DFT results

bare Si(100) p(2×2) surface with tilted dimers, surface Si atom (bonded to 3 Si, and to C of the adsorbate; 0.4 Å below the adsorbate-free surface's top heavy atom; one of 2 alike) beside intact adsorbed CF2, coverage 0.85 per nm² / HSE06 ΔSCF on r2SCAN+rVV10 geometries / BE(Si 2p3/2) relative to E<sub>vac</sub> of the surface prior to adsorption (single-line experimental calibration) 104.14 eV / Si 2p3/2 CLS relative to the substrate component -0.15 eV
α-cristobalite SiO2(101) with 4.9 single silanols per nm², surface Si atom (bonded to 4 O, and to C of the adsorbate; 1.6 Å below the adsorbate-free surface's top heavy atom) beside intact adsorbed CH2, coverage 0.61 per nm² / PBEsol ΔSCF on r2SCAN+rVV10 geometries (remark: its lab check passed, but had no case like this; at best metastable, as a reacted form is lower) / BE(Si 2p3/2) relative to E<sub>vac</sub> of the surface prior to adsorption (single-line experimental calibration) 107.39 eV / Si 2p3/2 CLS relative to the substrate component -1.01 eV
pristine NiSi(010) in the Pnma setting with b as the smallest lattice parameter, surface Si atom (bonded to 4 Ni and Si, and to Al of the adsorbate; 0.1 Å above the adsorbate-free surface's top heavy atom) beside reacted AlMe2Cl (split into CH3AlCl (on Ni and Si) and CH3 (on Si)), coverage 0.89 per nm² / RPBE ΔSCF on r2SCAN+rVV10 geometries (remark: its lab check passed, but had no case like this; the thin slab distorts; the surface is metastable, as it has a lower form; other products may be lower) / silicon 2p3/2 electron binding energy below the Fermi level after calibration against a single experimental peak 98.95 eV / Si 2p3/2 CLS relative to the substrate component -0.73 eV